First-principles data

compound & system & functional & remark & result \\
\hline
the gas-phase ligand exchange AlH2(CH3) + BH3 → AlH3 + BH2CH3 & - & collision-limit rate theory on r2SCAN-D4//ωB97X-D3(BJ) & not checked against measurements; no saddle was found, and the real rate may be far lower; the pair may be trapped as a complex & upper limit to log₁₀ k at 100 °C (high-pressure limit, k in cm³ molecule⁻¹ s⁻¹) -9.2; upper limit to log₁₀ k at 200 °C (high-pressure limit, k in cm³ molecule⁻¹ s⁻¹) -9.1; upper limit to log₁₀ k at 300 °C (high-pressure limit, k in cm³ molecule⁻¹ s⁻¹) -9.1; upper limit to log₁₀ k at 400 °C (high-pressure limit, k in cm³ molecule⁻¹ s⁻¹) -9.1 \\
Ru(0001) with no preadsorbed species & band of the skeletal bend at C bonded to Ni, O and Ru (mixed with the skeletal bend at Ni bonded to three C and three Ru; skeletal bend at Ru bonded to C, Ni and 9 Ru; the higher in wavenumber of 2 such; 2 modes per cell) at the reacting site after the step Ni(CO)4 → Ni(CO)3* + CO*, cell area 1.0 nm² & r2SCAN+rVV10 & the product may have lower forms & contribution of the assigned motion to the band 49 % \\